DFT results

When trigonal In$_3$Cu$_2$Co$_2$Sb$_3$ (P3m1) is calculated with DFT (LDA) (remark: doubtful: it includes the strain energy of another functional's geometry), the heat of formation is 0.02 eV per atom.